Formula  Space group  System  Theory  Remark  Result
Ta3Zr2Fe2  C2/m, #12  (001) plane strained biaxially by +2.4%  vdW-DF2  -  mean density of states in a window of roughly ±0.2 eV centred on EF 1.036 states/eV per atom
Ag2HgSiSe3Te  Cm, #8  -  PET-OMat-S (machine-learned potential)  without LO-TO splitting  ω_max(Γ) 373 cm^-1
Cd5Hg2STe6  Cm, #8  -  HSE06  -  calculated min. direct gap 0.961 eV
Au2CuSbS4  I-42m, #121  -  r2SCAN  -  formation energy -0.06 eV/atom
HfMo2Se4Te2  Cm, #8  -  optB88-vdW  doubtful: it includes the strain energy of another functional's geometry  formation energy -0.62 eV/atom
Al4ZrGeS10  Amm2, #38  (100) plane strained biaxially by +1%  PET-OMAD-S (machine-learned potential)  -  volume 20.7 Å³ per atom
WTiIr2O8  Cmm2, #35  (100) plane strained biaxially by +1%  PET-OMat-S (machine-learned potential)  -  volume 11.4 Å³ per atom
LuAlSi2  P-3m1, #164  -  PBEsol  -  calculated density 5.853 g cm⁻³; average nearest-neighbor distance 2.546 Å; unit-cell parameter a 4.103 Å; length of lattice vector c 10.05 Å; average distance from the Lu site to its 12 nearest neighbors 3.028 Å
CsCl-type TaMo  -  -  PBEsol  -  formation energy -0.19 eV/atom
AgBaCoH6  F-43m, #216  -  r2SCAN-L  -  volume 11.1 Å³ per atom
pyrochlore yttrium ruthenate  -  -1.5% [001] uniaxial strain, lateral dimensions fixed  r2SCAN  -  average nearest-neighbor distance 2.047 Å; shortest bond length from Y to its first coordination sphere 2.189 Å; longest Y–X distance (X = first-shell neighbor) 2.429 Å
Cd4ZnHgSe5Te  Cm, #8  [001] axis strained uniaxially by -1.5%  PET-OMat-S (machine-learned potential)  -  volume 29.8 Å³ per atom
Fe4MnGa5  P4/mmm, #123  -  rev-vdW-DF2  -  calculated energy gap 0.00 eV
AgCdHgBSe4  I-4, #82  [100] axis strained uniaxially by +1%  PBEsol  -  calculated energy gap 0.00 eV
BaSeCl  C2/m, #12  -  SevenNet-l3i5 (machine-learned potential)  without LO-TO splitting  ω_max(Γ) 270 cm^-1
Al7P6Sb  Cm, #8  2 GPa  TASK  doubtful  electron band mass 0.31 m_e